With DFT (r2SCAN), we obtain for Cs2NaAsF6 (Fm-3m) an As–F nearest-neighbor distance of 2.07 Å, a Na–F nearest-neighbor distance of 2.36 Å and a Cs–F nearest-neighbor distance of 3.14 Å.
Calculations on BaPtP2 (Cm) with DFT (r2SCAN) yield a P–P nearest-neighbor distance of 2.22 Å, a Pt–P nearest-neighbor distance of 2.39 Å and a Ba–P nearest-neighbor distance of 3.14 Å.
Calculations on Sc4CuAl (Cm) with DFT (r2SCAN) yield a Cu–Al nearest-neighbor distance of 2.58 Å, a Sc–Cu nearest-neighbor distance of 2.71 Å and a Sc–Al nearest-neighbor distance of 2.85 Å.
Calculations on LaYGeCl2 (P3m1) with r2SCAN+rVV10 yield an Y–Cl nearest-neighbor distance of 2.84 Å, an Y–Ge nearest-neighbor distance of 2.91 Å and a La–Cl nearest-neighbor distance of 2.94 Å.
With r2SCAN+rVV10, we obtain for Rb3La2NdTe6 (C2/m) a Nd–Te nearest-neighbor distance of 3.20 Å, a La–Te nearest-neighbor distance of 3.24 Å and a Rb–Te nearest-neighbor distance of 3.63 Å.
Calculations on Fe5Co (Cmmm) with DFT (r2SCAN) yield a Fe–Co nearest-neighbor distance of 2.44 Å and a Fe–Fe nearest-neighbor distance of 2.47 Å.
Calculations on Hf3Co2Cu3 (P-62m) with DFT (r2SCAN) yield a Hf–Co nearest-neighbor distance of 2.56 Å and a Cu–Cu nearest-neighbor distance of 2.58 Å.
Calculations on BiNpPuO2 (Cmcm) with DFT (r2SCAN) yield a Np–O nearest-neighbor distance of 2.33 Å, a Pu–O nearest-neighbor distance of 2.33 Å and a Bi–Pu nearest-neighbor distance of 3.51 Å.